Computed values

We ran PBEsol on HSE06 geometries on a C–Al defect pair (C<sub>i</sub>–Al<sub>C</sub>) in cubic diamond (C) (charge 0, spin 1/2, about C1 symmetry, nucleus: C with 4 C at 1.52 to 1.56 Å, 2.26 Å from the atom with the most spin) and found that its carbon-13 contact hyperfine coupling is 37.3 MHz, its ¹³C anisotropic hyperfine parameter b (A∥ = a + 2b) is 3.82 MHz and its spin-up minus spin-down electron count in the atom's Voronoi cell is 0.034 electrons.